Simulation summary

amorphous InGaZnO4 (cooled at 3 K/ps), Zn atom (bonded to 5 O at 1.96 to 2.21 Å), defect-free, quenched sample 7
functional: r2SCAN meta-GGA
remark: such values missed their lab check; a learned potential made the glass
⁶⁷Zn NMR quadrupolar coupling parameter C_Q: -23.9 MHz
quadrupolar asymmetry parameter η_Q: 0.51